First-principles data

bare NiAl(110), surface Al atom (bonded to 6 Ni and 4 Al, and to Br of the adsorbate; 0.1 Å above the adsorbate-free surface's top heavy atom; one of 4 alike) beside intact adsorbed TiBr4, coverage 1.08 per nm² by r²SCAN+rVV10 => smallest bond length d(Al–Ni) 2.47 Å, longest Al–Ni bond length 2.61 Å, lower end of the Al–Al bond-length range 2.88 Å, largest bond length d(Al–Al) 3.01 Å, aluminum–bromine bond distance to the adsorbate 2.62 Å